Y_Hf–V_O at the head-to-tail 90° (011) DW in o-HfO$_2$ (Pca21), a twin that exchanges b and c, by the operation (a,c,b), charge +1, defect at (0, 0, 0) and (0.25, -0.25, -0.25) of the non-polar parent's cell, 3-fold O site, one defect per 74 Å² of wall, wall moving with oxygen staying in its cation tetrahedron
functional: r²SCAN+rVV10
remark: not checked against measurements; the periodic cell distorts the wall's potential step; the wall slides freely from some places; only estimated from the clean wall's barrier; uncorrected for its images' field, which can attract the wall
overall barrier to wall passage through the defect, lower-barrier direction: 0.789 eV
overall migration barrier of the domain wall past the defect in the harder direction: 0.789 eV